Computed values

Crystal, Space group, System, Functional, Remark, Result
H interstitial in amorphous In-Ga-O (In:Ga = 1:1), -, S5 (180-atom structural model), r²SCAN + transition-state theory, "a learned potential made the glass; the activation energy is too high, to judge by measurements", "Ea(D) of the defect (q = +1, 100–400 °C) 1.22 eV; lg(D0 / cm² s⁻¹), charge state +1, Arrhenius fit over 100–400 °C -1.2"
"surface-fluorinated α-Al2O3(0001), 15.3 F nm⁻²", -, "reaction Al* + 3 F* + 2 Sn(acac)2(g) → Al vacancy + AlF(acac)2(g) + 2 SnF(acac)(g) at a top Al atom (originally bonded to 3 O and 3 F), periodic surface cell, 1.37 nm² in area", RPBE//r²SCAN+rVV10, r2SCAN+rVV10 missed its lab check on which materials etch, overall reaction energy per removed atom 0.80 eV
the reaction CH3CH(CH3)O* → CH3C(CH3)O* + H* on Si-terminated C54-TiSi2(111), -, -, optB88-vdW//rev-vdW-DF2, not checked against measurements, energy of reaction with all species adsorbed separately 0.47 eV
amorphous Ga2O3, -, "O atom (bonded to 3 Ga; 3.68 Å from the defect) at an O vacancy holding two H (charge 0; as two H on metals; the missing O was bonded to 3 Ga; nearest metals Ga at 1.7 Å, Ga at 1.9 Å, Ga at 2.1 Å, Ga at 2.9 Å and Ga at 3.2 Å)", LAK on r²SCAN geometries, such values missed their lab check; a learned potential made the glass, ¹⁷O NMR quadrupolar coupling parameter C_Q 5.50 MHz
the second intermediate in the aqueous cleavage of the Si-O bond of Si(OSi(OH)3)2F-OSi(OH)3 (a cluster model of SiO2) by water, -, "3 further explicit waters, in pure water, associative path; at this point: adduct", ωB97M-V/SMD//B3LYP-D4, -, Wiberg bond index (WBI) for the Si-O bond to the departing group 0.65; intrinsic atomic orbital (IAO) charge on the Si center 1.93 e; IAO atomic charge on the departing O atom -1.02 e
W(110) substrate with a pseudomorphic Ta coating, -, -, DFT-PBEsol, the same calculation in r2SCAN+rVV10 missed its lab check on wetting, "ΔEf (ML 1) per atom vs. unstrained bulk metal, negative for wetting -0.47 eV; ΔE per atom for adding monolayer 2 from unstrained bulk metal -0.06 eV; ΔE per atom for adding monolayer 3 from unstrained bulk metal 0.07 eV; formation energy of the first monolayer per unit area, from the bulk metal and the bare substrate -1.06 J/m2; average energy per atom to desorb the whole first monolayer as free atoms 9.40 eV; ΔE_bury per atom (first ML beneath one substrate layer) 0.21 eV"
monoclinic HfO2, P21/c, "baddeleyite cell with a < b < c and monoclinic angle 100°, under isotropic tensile stress", DFT (r2SCAN), on a k-mesh that may miss the band edges, calculated E_gap (avg. linear strain = 3%) 4.70 eV
"Ta- and N-doped o-ZrO2 (Pca2₁), Ta on 12.5% of cation sites and N on 6.25% of anion sites", -, "stress-free cell, one SQS of composition Zr28Ta4O60N4, uniform +P to -P reversal, polar ↔ spacer layers", r²SCAN+rVV10, this method missed its lab check; another path to the same state is lower; real films switch at far lower fields, intrinsic Ec from the steepest slope of the path (forward) 13.0 MV/cm; intrinsic Ec from the steepest slope of the path (backward) 8.6 MV/cm